Calculated properties

Q: What does r2SCAN meta-GGA give for grain-boundary Zn in fcc Rh, S11 (113)[1-10] symmetric tilt boundary (one segregated atom for every 0.84 nm² of boundary) (remark: this method missed its lab check)?
A: The segregation energy from a substitutional site in bulk Rh (negative if bound) (most stable site) is -0.13 eV.